Calculated properties

formula, system, method, remark, work function of the surface without the monolayer [eV]
bare (110)-oriented molybdenum surface, "ordered monolayer of the carboxylic acid C13H26O2 (R-COOH → RCOO* + ½ H2, R = dodecyl), 2-molecule cell, 4.09 molecules/nm²", r²SCAN+rVV10 on rev-vdW-DF2 geometries, not checked against measurements, 4.77